Simulation summary

Within PBE0-D3(BJ)/SMD//B3LYP-D4, the aqueous cleavage of the Si-Br bond of Si(SiH3)3-Br (a cluster model of silicon after a halogen's etch) by HF2⁻ (1 further explicit water, etchant at 1 mol/L, associative path) (remark: this method missed its lab check; no saddle was found, so a constrained structure stands in for it; with so few waters the separated reactants lie too high, so the etchant seems too reactive) is found to have a ΔG of TS2 vs. separated reactants (Si–Br cleavage, 25 °C) of 0.8 kJ/mol. A missing zinc atom (V_Zn) in zinc-blende ZnSe (space group F4̄3m) (total magnetic moment 1 μB for q = +1 and 0 μB for q = 0) was studied in hybrid DFT (HSE06) (remark: the same atoms are lower as another defect; from an extrapolated curve; such values missed their lab check), where its relaxation energy in charge state +1, from the equilibrium geometry of charge state 0 equals 0.21 eV and its Huang–Rhys factor S for relaxation in charge state +1 from the geometry of charge state 0 equals 17. Within DFT (r2SCAN), a Ga atom (neighbours O at 1.81, 1.84, 1.89 and 1.96 Å; nearest metal Zn at 2.78 Å; 2.93 Å from the defect) at interstitial H (charge +1; as a hydroxyl; nearest metals Ga at 2.4 Å, Zn at 2.5 Å, Zn at 2.6 Å, Zn at 2.8 Å and Ga at 2.9 Å) in a-GaZnO (Ga:Zn = 1:2) (remark: not checked against measurements; a learned potential made the glass; includes a lasting rearrangement of the glass; without the cell's charged background, about 0.2 eV higher per unit of positive charge; with the core hole its sign may differ) is found to have an initial-state Ga 1s binding energy relative to the average for gallium in the defect-free film of 0.46 eV and an initial-state ΔBE(Ga 1s) vs. the same atom without the defect of 0.49 eV. the decomposition of SiH₂Cl₂* to SiHCl₂* + H* over Co/Si-terminated CoSi(100) in the presence of coadsorbed CH₂CHCH₂ (3.4 nm⁻²) (cell cross-section 1.17 nm^2) was studied in optB88-vdW//rev-vdW-DF2 (remark: the same calculation in rev-vdW-DF2 missed its lab check on clean surfaces' barriers; the layer rearranges into a higher form than its reference, and a lower one may exist), where its activation barrier for the back reaction starting from separately adsorbed products equals 0.13 eV, its saddle-point energy with respect to the gaseous reactant equals -0.80 eV and its change in apparent activation energy relative to the clean surface, both measured from the gas phase equals 0.47 eV. the reaction Al(CH₃)₂* + ZrI₄* → Al(CH₃)₂I* + ZrI₃* on Al-terminated D023-ZrAl₃(110) was studied in r2SCAN+rVV10//rev-vdW-DF2 (remark: this method puts whole depositions too far uphill), where its ΔrE for separately adsorbed species equals 0.34 eV. A carbon–copper defect pair (C_O–Cuᵢ) in α-quartz SiO₂ (overall spin moment 0 μB when the defect charge is +3, 1 μB when it is +2, metastable arrangement when it is +2) was studied in hybrid DFT (HSE06) (remark: the same atoms are lower as another defect; a lower electronic state was found; the pair isn't bound at some charges; an unsure charge correction; such energies were too low in their lab check), where its vertical PL energy, conduction band electron captured by the defect at q = +3 equals 4.91 eV and its vertical optical transition energy for hole ionization at q = +3 equals 2.91 eV. Within ωB97M-V/SMD//B3LYP-D4, aqueous-phase Si–N bond scission by HF + H₃O⁺ in the SiCN model cluster Si(OH)₃-NHSi(CH₃)₃ (associative reaction path, 1 M etchant as a preformed complex, 3 added explicit waters) (remark: this method missed its lab check; ωB97M-V's Si-N barriers are far below those from measured etch rates) is found to have a Gibbs free energy of activation ΔG‡ at 25 °C for the greatest climb from the reactants or any previously reached minimum of 30.6 kJ/mol and a log10 of the reaction rate per bond in 1/s from the Eyring equation at 25 °C with the preassociated etchant complex at 1 M of 7.4. A neutral In atom on Si's site in 2×1-reconstructed, hydrogen-passivated silicon (001) surface under −3.0% epitaxial strain (slab area 2.22 nm² per cell) was studied in RPBE//r2SCAN+rVV10 (remark: r2SCAN+rVV10 missed its lab check), where its segregation energy, ninth to sixth atomic layer, negative values favorable equals -0.03 eV and its segregation energy from the ninth atomic layer to the top atomic layer, with that site's H gone to the gas as ½ H2 (negative if favourable) equals -0.61 eV. Within RPBE//rev-vdW-DF2, Ta(CH₃)₃(NH₃)Cl₂* → Ta(CH₃)₃(NH₂)Cl₂* + H* on the N-terminated ε-TaN(101̄1) surface (remark: the barrier may be far too high, as the path may not begin at the reactant's lowest pose; only an estimate, as no saddle converged; further bonds break past the saddle) is found to have a forward barrier Ea,fwd, referenced to the adsorbed reactant of 1.52 eV. an Al vacancy near the interface of pseudomorphic Al0.25Ga0.75N on GaN(0001) (3.5 Å into the Al0.25Ga0.75N from interface 2, the N face, (000-1), of GaN against Al0.25Ga0.75N, at a site bonded to 4 N) was studied in DFT (r2SCAN) (remark: one site in one model; one charge is only metastable; the defect moves or rebonds away from this site; a broken-symmetry spin state; the same calculation in HSE06 missed its lab check), where its trap energy ET − EV for the +2/+1 transition, with respect to the GaN valence band equals -0.04 eV. Within r2SCAN on HSE06 geometries, a tin atom occupying a lanthanum lattice site (Sn_La) in hexagonal La₂O₃ (charge -2, spin 1/2, about C1 symmetry, nucleus: La with 7 O at 2.34 to 3.04 Å, 3.67 Å from the atom with the most spin) (remark: this charge is never the stable one; the isotropic part lacks core polarization) is found to have an isotropic hyperfine constant a_iso of ¹³⁹La of 21.9 MHz and an axial component T of the ¹³⁹La A-tensor (A∥ = a_iso + 2T) of 5.27 MHz. Within DFT (r2SCAN), PtAl₂ (space group Fm3̄m) (CaF2-type, uniaxial tensile stress along [111] superimposed on a fixed hydrostatic pressure of 4 GPa, other stresses relaxed, stress and strain measured from the pressurized state) is found to have a minimum eigenvalue of the acoustic tensor at 12.5% tensile strain of -0.8 GPa.